DFT-r2SCAN gives MgNi₄P₂ (magnesium nickel phosphide) in P4₂/mnm a calculated energy gap of 0.00 eV.
DFT-r2SCAN gives La₄AcNi₂Pd₂In in P2/m a calculated energy gap of 0.00 eV.
DFT-HSE06 predicts that gamma-manganous sulfide has a calculated energy gap of 3.94 eV.
DFT-HSE06 predicts that strontium dibromide (SrBr₂) in Pa3̄ has a calculated energy gap of 5.56 eV.
DFT-HSE06 gives NaZr₂N₃ (sodium zirconium nitride) in I4/mmm a calculated energy gap of 2.42 eV.
DD-RSH-CAM with spin-orbit coupling gives Rb2MgHfO2F4 in P4/mmm a calculated energy gap of 7.53 eV.
DFT-r2SCAN predicts that TlMgHgNbO₆ in R3 has a calculated energy gap of 1.63 eV.
an optimally tuned hybrid with spin-orbit coupling predicts that wurtzite aluminium arsenide in P6₃mc has a calculated energy gap of 2.55 eV. In experiments on AlAs (cubic, F-43m), the band gap is 2.16 eV (indirect).
r2SCAN+rVV10 predicts that Ba₈Pt₃P (barium platinum phosphide) in R3̄m has a calculated energy gap of 0.00 eV.
DFT-HSE06 gives ZnHfN₂ (zinc hafnium nitride) in P3m1 a calculated energy gap of 3.37 eV.
HSEsol gives Ba₂₄IrSb₇(BO₃)₈ in P3̄m1 a calculated energy gap of 1.78 eV.
DFT-r2SCAN predicts that Dy3YSe6 in R-3 (remark: 4f levels left out) has a calculated energy gap of 2.59 eV.
DFT-HSE06 gives LiBaSr₆Zn₂Ti₂N₉ in P4/nmm a calculated energy gap of 0.00 eV.
r2SCAN+rVV10 predicts that LiSbSeS in Pnma has a calculated energy gap of 1.57 eV.
DFT-HSE06 gives CuAlGe₂N₄ in Pc a calculated energy gap of 2.47 eV.
DFT-HSE06 gives ZnGa4GeSi3O15 in P21/m a calculated energy gap of 4.23 eV.
PBE0 predicts that Ni₆V₂O₉ (nickel vanadium oxide) in P3̄1c has a calculated energy gap of 3.68 eV.
DFT-HSE06 gives Ca11PbO12 in P-3m1 a calculated energy gap of 3.21 eV.
r2SCAN+rVV10 gives AgBi15O8F32 in P1 a calculated energy gap of 1.50 eV.
DFT-r2SCAN predicts that Ta2MoC3 in I4/mmm has a calculated energy gap of 0.00 eV.
DFT-r2SCAN predicts that LiTlHgZnS₄ in I4̄ has a calculated energy gap of 1.13 eV.
DFT-HSE06 predicts that Na₂SiTeSe₂ in Cmc2₁ has a calculated energy gap of 2.85 eV.
DFT-HSE06 gives K₂TaNbO₆ (potassium tantalum niobium oxide) in Cm a calculated energy gap of 3.72 eV. Experimentally, KTa0.5Nb0.5O3 (alloy) has a band gap of 3.6 eV.
DFT-r2SCAN predicts that KCuZrSeS2 in Cmcm has a calculated energy gap of 0.62 eV.
HSE06+D3 gives Bi₃Al₃W₂Se₁₃ (bismuth aluminum tungsten selenide) in P312 a calculated energy gap of 1.11 eV.
DFT-HSE06 gives Mg₆SbAsN₂ in Fm3̄m a calculated energy gap of 1.87 eV.
DFT-r2SCAN gives the Zr-Co-Ru compound Zr₂CoRu in Fm3̄m a calculated energy gap of 0.00 eV.
DFT-HSE06 predicts that Al₄Sb₂Te₃ in Imm2 has a calculated energy gap of 1.58 eV.
DFT-HSE06 predicts that Ba3Te2O9 in P63/mmc has a calculated energy gap of 4.70 eV.
DFT-HSE06 predicts that HgMo₂Te₄ (mercury molybdenum telluride) in P3̄m1 has a calculated energy gap of 1.11 eV.
DFT-HSE06 predicts that AgTaF₈ (silver tantalum fluoride) in Cmmm has a calculated energy gap of 2.56 eV.
DFT-r2SCAN gives disodium ditungstate (Na₂W₂O₇) in Cmce a calculated energy gap of 4.32 eV.